First-principles data

We ran r2SCAN+rVV10 on tetragonal P42/nmc HfO2 with Gd substituting 6.25% of the cation sites and charge-compensating vacancies on 1.56% of the O sites (in-plane lattice fixed to the polar phase's (001) plane at -1% biaxial strain, most stable orientation of this phase, one Hf30Gd2O63 special quasirandom structure) (remark: not checked against measurements; the tetragonal cell is distorted, and is tetragonal only on average; the atoms moved further after the cell was relaxed, which leaves some stress) and found that its shortest edge of the pseudocubic cell is 4.986 Å, its middle edge of the pseudocubic cell is 5.100 Å and its longest edge of the pseudocubic cell is 5.198 Å.